Computed values

Task: estimate the AM05 result for Mo3Ru3N4 (space group P4mm).
Answer: average DOS within approximately ±0.2 eV of the Fermi level 0.766 states/eV per atom, spin polarization around the Fermi energy 2.57 % and maximum site-projected spin moment 0.406 Bohr magnetons